## Y₄SbTe₃ in Cmmm
DFT-r2SCAN results
modulus of elasticity in shear: 31 GPa
E: 80 GPa

## Hf2S3 in C2/m
r2SCAN+rVV10 results
ΔEf: -1.8 eV per atom

## pyrophanite (MnTiO3) in R-3, (0001) surface, on: anion, u: Ti 3
r2SCAN+U with 3 eV on Ti results
ΔE_H* (anion site): 0.56 eV

## Ge₂SiS₆ in C2/c
G0W0 with spin-orbit coupling results
calculated E_gap: 3.3 eV

## In₂CrTe₄ in P3̄m1
r2SCAN+rVV10 results
ΔEf: -0.4 eV per atom

## serpentine Ni₃Ge₂O₅(OH)₄ in P31m
r2SCAN+U+rVV10 results
exfoliation energy (E_exf): 42.2 meV Å⁻²

## Pb₈Ti₇VO₂₄ in Pm3̄m
DFT-HSE06 results
ΔEf: -2.3 eV per atom

## AgCuIn₂Te₂S₂ in C2
DFT-HSE06 results
calculated minimum direct band gap: 0.92 eV
calculated electronic band gap Eg with SOC included: 0.79 eV

## Ca₅Sb₂Te₂ in Cmce
DFT-HSE06 results
calculated minimum direct band gap: 1.31 eV

## BaAs₂O₆ in C2/c
DFT-HSE06 results
calculated E_gap: 5.0 eV

## Sc₄Rh₃Cu in Im3̄m
DFT-r2SCAN results
volume: 17 Å³/atom

## Ca2Bi2Se5 in P-3m1
DFT-HSE06 results
calculated minimum direct band gap: 1.44 eV

## Cu₂BeGeTe₄ in I4̄
DFT-r2SCAN results
ρ_calc: 5.83 g/cm3
signed distance to the hull of all other phases (positive above): 9 meV/atom
cohesive energy: 3.27 eV per atom

## Ta6NbW3 in P4/mmm, (110) surface
DFT-r2SCAN results
vacuum work function: 4.8 eV

## Mg₄TiN₄ in Cmcm
r2SCANh results
magnetization M: 0.0 μB per atom

## antifluorite Mg₂C, no spin
DFT-r2SCAN results
calculated E_gap: 1.1 eV

## SrHgGe in P63mc
DFT-r2SCAN results
incompressibility: 44 GPa

## Ag₄HgSi₂S₇ in Cc
DFT-r2SCAN results
calculated E_gap: 1.3 eV

## TaIr₅Al₄(105) surface in P4/mmm
r2SCAN+rVV10 results
vacuum work function: 5.2 eV

## BaAg₇Au₈F₃₂ in I422
PBE0 results
magnetization M: 0.0 μB per atom

## Cu₂BeSnTe₄ in I4̄2m
DFT-r2SCAN results
volume: 27 Å³/atom

## CaThMn4Ge4 in Cmmm
DFT-r2SCAN results
ρ_calc: 6.87 g/cm3
signed distance to the hull of all other phases (positive above): 26 meV/atom
cohesive energy: 4.18 eV per atom
D(EF): 0.34 per eV per atom

## AuIrTe₄(100) surface in P2/m
DFT-r2SCAN results
surface formation energy: 0.3 J/m2

## Y₂GaS in I4₁/amd
r2SCAN+rVV10 results
modulus of elasticity in shear: 33 GPa
E: 87 GPa